Computed values

## TiCoAl$_{4}$ (Amm2), (010) face, 5.9 Å thin film
r2SCAN results
density of states within about 0.2 eV of the Fermi level: 0.754 states/eV per atom

## NiAu2Zn2 (C2/m), (001) surface, 5.3 Å film
vdW-DF2 results
density of states within about 0.2 eV of the Fermi level: 0.418 states/eV per atom

## LaScIn (P4/nmm), (100) face, 9.4 Å thin film
PBEsol+SOC results
remark: doubtful: the cells may differ in a second way, such as a distortion that only some of them made, so their differences needn't come from the stated change
density of states within about 0.2 eV of the Fermi level: 1.474 states/eV per atom

## Mg$_{3}$Y$_{3}$Zn$_{2}$Al (P$\bar{6}$2m), (10$\bar{1}$0) face, 19.7 Å thin film
LDA results
density of states within about 0.2 eV of the Fermi level: 0.770 states/eV per atom

## TiV$_{2}$Mo (F$\bar{4}$3m), (110) face, 8.6 Å thin film
r2SCAN results
density of states within about 0.2 eV of the Fermi level: 1.442 states/eV per atom

## BaYZn2Ge2 (P-3m1), (11-20) surface, 8.5 Å film
optPBE-vdW results
density of states within about 0.2 eV of the Fermi level: 0.690 states/eV per atom

## FeCo$_{2}$Pt (P4mm)
HSE06 results
density of states within about 0.2 eV of the Fermi level: 0.435 states/eV per atom
spin polarisation near the Fermi level: -54.50 %
largest spin moment on one atom: 3.338 μB

## Ta$_{5}$Ru (P4/mmm), (110) face, 11.3 Å thin film
PBEsol results
density of states within about 0.2 eV of the Fermi level: 0.945 states/eV per atom

## Co$_{2}$Ni$_{2}$GeSi$_{3}$ (Fmm2), (110) face, 8.8 Å thin film
HSE06 results
density of states within about 0.2 eV of the Fermi level: 0.156 states/eV per atom
largest spin moment on one atom: 1.555 μB

## Y$_{4}$N$_{3}$ (R$\bar{3}$m), (11$\bar{2}$0) face, 8.6 Å thin film
PBEsol results
density of states within about 0.2 eV of the Fermi level: 0.673 states/eV per atom

## BaAg$_{2}$Sn$_{2}$ (I4/mmm), (100) face, 7.2 Å thin film
r2SCAN+SOC results
density of states within about 0.2 eV of the Fermi level: 0.572 states/eV per atom

## Sc5ZrRh4 (P4/mmm), (110) surface, 9.0 Å film
HSE06 results
remark: doubtful
density of states within about 0.2 eV of the Fermi level: 0.562 states/eV per atom